DFT results

Q: What does MACE-MPA-0+D3(BJ) (machine-learned potential) give for InGaAl8As8Sb2 [Pm]?
A: The bulk modulus is 75 GPa.